First-principles data

compound; symmetry; case; theory; remark; CBM effective mass [m_0]; expt.
ordered Al₁.₅Ga₀.₅O₃; R3̄, rhombohedral; -; DFT (PBEsol); -; 0.38; -
ScGaN2; P3m1; -; PBEsol+SOC; -; 0.21; -
lutetium niobate; P4̄m2, tetragonal; at 12 gigapascals; DFT (PBE); doubtful; 0.54; -
ordered Na₀.₅Li₀.₅Ta₀.₅Nb₀.₅O₃; R3, rhombohedral; +1% [11̄00] uniaxial strain; GLLB-SC; -; 1.29; -
4H-silicon carbide; P6₃mc, hexagonal; under biaxial strain of -3.6% in the (0001) plane; DFT-LDA; -; 0.35; unstrained SiC (4H, P63mc): electron mass 0.36 m_e (conductivity)
Bi2FeAlO6; R3; -; revTPSS; doubtful; 5.71; -
ordered AlP₀.₅As₀.₅; R3m, rhombohedral; -; r²SCAN+D3(BJ); -; 0.32; -
HfGe3O8; P-42m; -; DFT (PBEsol); -; 0.26; -
potassium zirconate; Pnma, orthorhombic; -; GLLB-SC; -; 0.59; -
ordered GeS₀.₂Te₀.₈; Cm, monoclinic; under biaxial strain of +1.2% in the (001) plane; DFT-LDA; -; 0.23; -
wurtzite boron nitride; -; +3% [0001] uniaxial strain; non-SCC DFTB (tight binding); -; 0.54; -
CdTiO₂Cl₂; Pmm2, orthorhombic; -; PBE+D3(BJ); doubtful; 1.02; -